Calculations on tetragonal NiPdTeO$_{6}$ (P4$_{2}$nm) with r²SCAN+U yield a maximum sphere-projected spin moment of 1.65 μ_B and an altermagnetic stabilisation energy, min E$_{other}$ − min E$_{AM}$ of -1.6 meV per magnetic atom.